We ran HSE06 hybrid DFT on Sc₂VZn (P4/mmm) (constrained to the Sc₂NbZn lattice) (remark: doubtful) and found that its mean Fermi velocity is 3.579 10⁵ m/s.
We ran r2SCAN+D3(BJ)-ATM on Ca2CdSe3 (Immm) (remark: doubtful) and found that its mean electronic relative permittivity is 6.488 and its long-wavelength refractive index (mean over directions) is 2.547.
We ran HSE06 hybrid DFT on LaCuOS (lanthanum copper oxysulfide) (Cmme) and found that its calculated smallest direct gap is 2.476 eV. When LaCuOS (ZrCuSiAs type, P4/nmm) is measured, the band gap is 3.1 eV.
We ran HISS on MgBi₄O₈ (P1̄) (-1% biaxial strain parallel to (001)) and found that its calculated band gap is 2.69 eV.